crystal	space group	system	theory	remark	result
Mg$_{3}$CdZn$_{2}$Te$_{6}$	Cm	-	PET-MAD-S 1.6 (machine-learned potential)	-	arithmetic mean of the Voigt and Reuss shear moduli 14.05 GPa; E$_{VRH}$ 37.63 GPa; Hill-averaged Poisson ratio 0.339; longitudinal wave velocity of the polycrystalline aggregate 3.520 km s⁻¹; isotropic aggregate V$_{S}$ 1.737 km s⁻¹; Θ$_{D}$ (elastic) 182.6 K
CoPt$_{12}$Pd$_{3}$	P4/mmm	-	GGA-PBEsol	-	magnetic moment per atom 0.25 μ_B/atom
Ba4Sn3O10	I4/mmm	-	rigid-ion Morse (force field)	without LO-TO splitting	highest optical phonon frequency at Γ 672 1/cm
Rh$_{3}$Co$_{2}$	Cmmm	-	PET-OMat-S (machine-learned potential)	-	formation energy per atom 0.06 eV/atom
ordered Hf$_{1.5}$Zr$_{0.5}$InC	P-3m1	-	MS-PBEl	doubtful: it includes the strain energy of another functional's geometry	formation energy per atom -0.78 eV/atom
Ni$_{2}$MoGe$_{2}$Si$_{4}$	C222	in the unit cell of Ti$_{2}$MoGe$_{2}$Si$_{4}$	DFT-LDA	-	density of states within about 0.2 eV of the Fermi energy 0.586 states/eV per atom
Mn$_{6}$NO	R-3	-	HSE	not the ground state; doubtful	density of states within about 0.2 eV of the Fermi energy 0.736 states/eV per atom
Cu$_{2}$SnS$_{2}$Te	Imm2	-	PET-OMAD-S (machine-learned potential)	-	average volume per atom 21.9 A^3/atom